Crystal & Space group & Method & Result \\
\hline
YGaAlAs3 (yttrium gallium aluminum arsenide) & C2221, no. 20 & r2SCAN & volume 26.2 Å³ per atom \\
antifluorite dimagnesium germanide & - & HSE06 & volume 21.7 Å³ per atom \\
Ta3NbAs4S4 & Pm & HSE06 & volume 17.7 Å³ per atom \\
Au-In-Ag compound Au2In3Ag & R3m, no. 160 & PBEsol & elastic constant C33 107.9 GPa; elastic constant C44 12.20 GPa; Drude plasma energy (mean over directions) 7.019 eV; Drude plasma energy (in the basal plane) 7.253 eV; Drude plasma energy (along c) 6.528 eV; resistivity times mean free path, ρλ (mean over directions) 11.81 10⁻¹⁶ Ω m² \\